Simulation summary

r2SCAN meta-GGA gives the (20-25) surface of Mn3C2 [R-3c] a surface energy σ of 2.0 J/m². r2SCAN meta-GGA predicts that the (110) surface of Y16Rh15As [Fm-3m] has a surface energy σ of 1.3 J/m². r2SCAN meta-GGA predicts that a (110)-oriented surface of L21 Cu₂TiAl has a surface energy σ of 2.0 J/m². r²SCAN+rVV10 predicts that a (110)-oriented surface of AgZn₂F₅ [Cmcm, No. 63] has a surface energy σ of 0.6 J/m². r2SCAN meta-GGA predicts that the (301) surface of Zr5N2 [C2/c] has a surface energy σ of 2.1 J/m². r²SCAN+rVV10 predicts that the (110) surface of MgIn2GeN4 [Pmn21] has a surface energy σ of 1.7 J/m². r²SCAN+rVV10 predicts that a (010)-oriented surface of Nd₃ZnO [Cmcm, No. 63] has a surface energy σ of 1.2 J/m². r2SCAN meta-GGA gives a (0001)-oriented surface of Mn₃FeSi₄ [R3, No. 146] a surface energy σ of 2.1 J/m².